{"compound": "HfAl", "space_group": "Cmcm, no. 63", "system": "complex of one Al atom on an Hf site and one Hf vacancy", "method": "RPBE + transition-state theory with r²SCAN vibrations", "remark": "the same calculation in r2SCAN missed its lab check on diffusion in compounds; its lowest form is Al vacancy plus 2 × Al on Hf's site; a lower path may exist", "lg D of the migrating defect in the [100] direction (a axis), D in cm² s⁻¹, 300 °C": -17.9}
{"compound": "cubic perovskite CsAuCl3", "system": "r2SCAN-relaxed structure", "method": "r²SCAN + Boltzmann transport with a constant mean free path", "remark": "this method missed its lab check; without dispersion, so weakly bound layers or chains may lie too far apart", "weak-field ordinary Hall coefficient at 295 K [×10⁻¹⁰ m³/C]": 4.97}